Calculated properties

## trigonal Ag2Al7 (P-31m, trigonal)
DFT (PBEsol) results
remark: without LO-TO splitting
ω_max(Γ): 311 cm⁻¹

## monoclinic Pb3SSe2 (C2/c, monoclinic), chlorine on the sulfur site (Cl_{S}), site fraction 1/6
HSE06 hybrid DFT results
remark: doubtful: the k-mesh, or the interpolation on it, may be too coarse
computed width of the largest electronic gap close to E_F: 0.811 eV

## tetragonal CFeLaN(1 0 0) slab (P4/nmm, tetragonal), 7.2 Å slab
HSE06 hybrid DFT results
work function Φ: 2.56 eV

## BaSr2CaSb2O (I4mm)
DFT-LDA results
computed energy gap: 0.69 eV